[r²SCAN] Fe4Ni5 (I4/mmm): mean Bader charge (Fe) = 0.30 e, mean Bader charge (Ni) = -0.24 e
[r²SCAN] La₃Ir₅Al₆ (Pmmn): volume = 19 Å³/atom
[r2SCAN+U] MnGe2O6 (C2/c): volume = 12 Å³/atom
[r²SCAN] SrMnN₂ (Cmce): largest spin moment within a sphere = 1.90 μB, best other order less best altermagnet = -181 meV per magnetic atom